Computed values

At the HSE06 ΔSCF on r2SCAN+rVV10 geometries level, an O atom (in C5H8O2; bonded to C, and to Si of the surface; accepting an H bond from O) of reacted acetylacetone (enol) (inserted into a surface Ge-Si bond) on Si$_{0.5}$Ge$_{0.5}$(100) with OH and H coadsorbed at the Si and Ge sites, respectively, of every dimer, on alternate sides of the row (adsorption density 0.82 nm⁻²) (remark: not checked against measurements; one random arrangement of the alloy; other products may be lower) shows a core-level O 1s binding-energy shift (relative to O bonded to C in gaseous Hacac) of -0.96 eV.
According to r²SCAN, an In atom (bonded to 6 O at 2.06 to 2.36 Å) in amorphous InZnO_x (In/Zn = 5/1) (quenched sample no. 1, free of defects) (remark: such values missed their lab check, which had only other elements; a learned potential made the glass) has a quadrupole coupling C_Q of ¹¹⁵In of -259 MHz and a field-gradient asymmetry η of 0.57.
According to optB88-vdW//rev-vdW-DF2, the reaction RhO(CH2CHCHCH2)* → RhO* + CH2CHCHCH2* on Rh(111) (remark: this method puts whole depositions too far uphill) has a reaction energy (each species adsorbed separately) of 0.25 eV.
At the r2SCAN-D4//ωB97X-D3(BJ) level, the gas-phase dissociative ionization e⁻ + Zn(OH)(hfac) → Zn(hfac)⁺ + OH + 2 e⁻ (hfac: hexafluoroacetylacetonato) (remark: not checked against measurements) shows a thermochemical threshold energy at 0 K of 11.96 eV.
At the RPBE//rev-vdW-DF2 level, Ni(iPr-amd)2 adsorbed on Si-terminated NiSi2(111) (iPr-amd: N,N'-diisopropylacetamidinate) (remark: the same calculation in rev-vdW-DF2 missed its lab check) shows an adsorption energy (negative if bound) of -0.10 eV and a formation energy (against Ni(s), CH4(g), NH3(g) and H2(g)) of 18.44 eV.
At the optB88-vdW//rev-vdW-DF2 level, CH$_3$CHC(C)O* dissociation to CH$_2$CHC(C)O* + H* at the (321) surface of molybdenum (remark: not checked against measurements) shows a reaction energy (each species adsorbed separately) of -0.71 eV.
At the PBEsol level, the band of the twist of SiH2 bonded to two Si (mixed with the rock of SiH3 bonded to Si; one mode per cell) at the reacting site after the step Si2H6(g) → Si2H5* + H* (at an adatom and the nearest rest atom (bare Si and bare Si)) on clean Si(111)-2×2 with adatoms (1.5 nm² cell) (remark: not checked against measurements; the product may have lower forms) shows an infrared intensity (per cell, field normal to the surface) of 10 km/mol.
At the optB88-vdW//rev-vdW-DF2 level, TaHCp adsorbed on Si-terminated TaSi2(10-12) (remark: the same calculation in rev-vdW-DF2 missed its lab check) shows a formation energy (against Ta(s), CH4(g) and H2(g)) of 3.20 eV.
At the PBE0-D3(BJ) level, the gas-phase reaction Ir(iPr-fmd)3 → Ir(iPr-fmd)2 + iPr-fmd (iPr-fmd: N,N'-diisopropylformamidinato) shows a shortest Ir-N distance to the leaving ligand in the reactant of 2.076 Å, a longest Ir-N distance to the leaving ligand in the reactant of 2.094 Å, a total Wiberg-Mayer bond order to the leaving ligand of 0.92, a Bader charge on the leaving ligand in the reactant of -0.44 e and an electronic dissociation energy to unrelaxed fragments of 524 kJ/mol.
At the PBEsol ΔSCF on r2SCAN+rVV10 geometries level, a C atom (bonded to 2 H and C, and to Al of the surface) of intact adsorbed AlEt3 on amorphous Al2O3 with 7.2 F per nm² (coverage 0.90 per nm²) (remark: not checked against measurements; one small patch, and a learned potential made the glass; the surface is metastable, as it has a lower form; partly dissociated, with a bond stretched by over 18%; a bond of the surface opens) shows a core-level C 1s binding-energy shift (relative to C bonded to 2 H, C and Al in gaseous AlEt3) of 0.95 eV.
According to r²SCAN, Ca substituting for Si in disilicon dinitride oxide in Cmc2$_1$, no. 36 (remark: this charge state isn't settled) has a distance from the Ca atom to its nearest neighbour, O (charge -2) of 2.08 Å and a displacement of the Ca atom from the lattice site (charge -2) of 0.44 Å.
At the transition-state theory on PBE0-D3(BJ) level, the gas-phase reaction MgMe2 + H2O → MgMe(OH) + CH4 (remark: not checked against measurements; the reactants first form a complex; the barrier from the reactants' complex may be much higher; at the collision or kT/h limit) shows a log10 of the rate per molecule in s⁻¹ under 100 Pa of the co-reactant (200 °C) of 7.0 and a log10 of the rate per molecule in s⁻¹ under 100 Pa of the co-reactant (300 °C) of 7.0.